Formula; Case; Functional; Remark; Formation energy of the final state from the neutral site and gas-phase H2 [eV]
O-vacancy defect near the Hf0.5Zr0.5O2(100) (orthorhombic)/Al2O3 (amorphous) interface; 5.1 Å into the amorphous Al2O3 from interface 1, total charge 0, reaction: the O vacancy + H2 → 2 H on its cations; r2SCAN meta-GGA; "one path at one site in one model; may include a change elsewhere in the stack; not checked against measurements"; -1.16
regular Si-O bond near the interface of SiO2 on the polar faces of Al0.25Ga0.75N; 1.4 Å into the amorphous SiO2 from interface 2, the N face, (000-1), of Al0.25Ga0.75N against SiO2, total charge 0, reaction: Si-O + H2 → Si-H + H-O; r2SCAN+rVV10; "one path at one site in one model; the bonds that change differ from those named; the products have a lower arrangement; not checked against measurements"; 1.73
O-vacancy defect near the HfO2(100) (orthorhombic)/SiO2 (amorphous) interface; 1.9 Å into the amorphous SiO2 from interface 1, total charge 0, reaction: Si-Si + H2 → Si-H + H-Si; RPBE; "one path at one site in one model; may include a change elsewhere in the stack; the products have a lower arrangement; not checked against measurements"; 1.23
a regular Si-O bond near the interface of Si4O5N2 on Si(001); 1.4 Å into the amorphous Si4O5N2 from interface 1, total charge 0, reaction: among the atoms of Si-O + H2, a step that breaks H-H and forms Si-H and O-H; RPBE; "one path at one site in one model; the products have a lower arrangement; not checked against measurements"; 1.98